Calculated properties

r2SCAN+U+rVV10 run on NiO2 [C2/m, No. 12] finished: smallest splitting between the lowest and next conduction bands near the conduction band minimum = 0.07 eV, electron effective mass in the lightest direction = 0.95 m₀, heaviest principal electron mass = 1.57 m₀, energy of the lowest opposite-spin conduction state above the conduction band minimum = 0.00 eV, energy of the next band above the CBM at the same k-point, relative to the CBM = 0.31 eV, minimum splitting between the top two valence bands near the VBM = 0.39 eV